Calculated properties

Compound; System; Functional; Remark; Result
amorphous InGaZnO4; "Zn atom (neighbours O at 1.99, 2.02 and 2.16 Å; H at 1.72 and 1.96 Å; nearest metal In at 2.87 Å; 1.72 Å from the defect) at an O vacancy holding two H (charge 0; as two H on metals; the missing O was bonded to 3 In and 1 Zn; nearest metals In at 1.8 Å, Zn at 2.0 Å, In at 2.2 Å, In at 2.6 Å and Ga at 3.5 Å)"; HSE06 ΔSCF on r2SCAN geometries; "not checked against measurements; a learned potential made the glass; includes a lasting rearrangement of the glass"; Zn 2p core-level binding energy shift relative to the Zn average in the defect-free film 0.67 eV
isolated neutral Kr–Re diatomic system; lowest electronic state found, relative to the separate atoms; scalar-relativistic PBE0; not checked against measurements; "V(r = 0.8 Å) 566.9 eV; V(r = 0.9 Å) 353.3 eV; V(r = 1 Å) 224.4 eV"
gas-phase ion-pair formation e⁻ + RuMeF → RuMe⁺ + F⁻ + e⁻; -; B2GP-PLYP-D3(BJ)//ωB97X-D3(BJ); "not checked against measurements; a ground state's spin is unsure"; thermochemical threshold at 0 K 8.61 eV
bare platinum(111); Mo(C6H6)2 adsorbed, 1.07 nm² cell, gas at 10 Pa; transition-state theory on optB88-vdW//r2SCAN+rVV10; "not checked against measurements; crowded by its periodic images; its electronic state is in doubt; the adsorbed molecule has a nearly broken bond"; log10 θeq of the intact molecule at 250 °C, neglecting reactions 0.0
a-In–Ga–Zn–O with cation ratio In:Ga:Zn = 2:1:1; "O atom (of a hydroxyl; neighbours In at 2.27 Å (which has 6 O), In at 2.27 Å (5 O), In at 2.40 Å (5 O); H at 0.987 Å; 0.99 Å from the defect) at an O vacancy holding two H (charge +2; as one H on metal and a hydroxyl; the missing O was bonded to 3 In; nearest metals In at 1.9 Å, In at 2.1 Å, In at 2.3 Å, In at 3.1 Å and Ga at 3.3 Å)"; LAK ΔSCF on r2SCAN geometries; "a learned potential made the glass; without the cell's charged background, about 0.2 eV higher per unit of positive charge"; O 1s core-level binding energy shift relative to the O average in the defect-free film 1.65 eV
gadolinium-doped GaN, hexagonal BN-like polymorph with planarity enforced, 8.33% cation-site doping; clamped to the wurtzite phase's (0001) plane at -1% biaxial strain, one quasi-random Ga44Gd4N48 cell; HSE06 on r2SCAN+rVV10 geometries; "not checked against measurements; 4f levels left out"; "highest occupied level with respect to that of the wurtzite film, using the anions for alignment 0.10 eV; CBM relative to the wurtzite film's CBM (anion-aligned) -0.05 eV"
La impurity replacing Hf at the 180° DW on (010) in the polar o-phase (Pca2_1) of Hf₀.₅Zr₀.₅O₂; with the tetragonal pattern kept and the polar layers in register, cations ordered in planes that alternate along c, at +1% biaxial strain across the polar axis, charge -1, defect at (0, 0, 0) of the non-polar parent's cell, one defect per 53 Å² of wall; LDA on r2SCAN+rVV10 geometries; "not checked against measurements; uncorrected for its images' field, which can attract the wall"; "Eb to the domain wall (positive if attractive) 0.193 eV; absolute domain-to-domain energy difference of the defect 0.000 eV"
the reactant complex of the gas-phase protolysis Nb(CH3)3Cl2 + HCl → Nb(CH3)2Cl3 + CH4; singlet; PBE0-D3(BJ)//ωB97X-D3(BJ); not checked against measurements; H_rel (298 K, separated reactants as zero) -13.1 kJ mol⁻¹
β-Si₃N₄(0001) surface with 6.0 NH₂/nm² and 6.0 NH/nm²; "reaction N-Hf(C5H5)(NMe2)2* + NH3 → N-Hf(C5H5)(NH2)(NMe2)* + HNMe2 (co-reactant's ligand exchange; following N-H* + HfCp(NMe2)3 → N-Hf(C5H5)(NMe2)2* + HNMe2; the grafted Hf is bonded to one NH of the surface), 1.50 nm² cell"; r2SCAN+rVV10; -; Hf–N distance for the bond formed in the reaction, in the product 2.04 Å
gas-phase dissociative ionization e⁻ + InF3(PMe3) → InF3 + PMe3⁺ + 2 e⁻; -; r2SCAN-D4//ωB97X-D3(BJ); not checked against measurements; thermochemical threshold at 0 K 9.20 eV
reaction Ir(C2H4)2(acac)(g) + 35/4 O2(g) → Ir(s) + 7 CO2(g) + 2 CO(g) + 4 H2(g) + 7/2 H2O(g); acac: acetylacetonate; rev-vdW-DF2; this method missed its lab check, putting depositions too far uphill; "ΔE_rxn (electronic) -33.57 eV; Gibbs reaction energy at 200 °C, all gases at 1 bar each -38.36 eV; Gibbs reaction energy at 300 °C, all gases at 1 bar each -39.21 eV; Gibbs reaction energy at 400 °C, all gases at 1 bar each -40.08 eV"
*CH₃CHCO + *O → *CH₂CHCO + *OH on Co(0001); -; optB88-vdW//rev-vdW-DF2; not checked against measurements; reaction energy at infinite separation of the adsorbed species 0.06 eV
the gas-phase dissociation GeCl⁺ → Ge + Cl⁺; -; ωB97M-V//ωB97X-D3(BJ); "not checked against measurements; an atom's spin-orbit lowering may be too small"; dissociation energy D_0 9.75 eV
the gas-phase ion-pair formation e⁻ + SnOBr → SnBr⁺ + O⁻ + e⁻; -; ωB97M-V//ωB97X-D3(BJ); not checked against measurements; thermochemical threshold at 0 K 8.98 eV
*SiI(CH₃)₃ → *Si(CH₃)₃ + *I over Mo(110); -; harmonic transition-state theory on optB88-vdW//rev-vdW-DF2; the same calculation in rev-vdW-DF2 missed its lab check on barriers; "log10 of the forward rate coefficient in s⁻¹ at 200 °C 10.4; log10 of the forward rate coefficient in s⁻¹ at 300 °C 10.7; log10 of the forward rate coefficient in s⁻¹ at 400 °C 10.9; log10 of the reverse rate constant in s⁻¹ at 300 °C, per site at unit coverages -3.0; log₁₀ of the surface reaction probability per collision from the gas phase at 300 °C 0.0"
amorphous Al2O3 with 7.2 OH per nm²; reaction Si2H6 → SiH2(SiH3)* + H*, 1.11 nm² cell; r2SCAN+rVV10; "this method missed its lab check on barriers; a lower path may exist; one patch of a glass that a learned potential made; the saddle may be that of another motion; the slab has a lower form"; ETS relative to the separated reactants 0.77 eV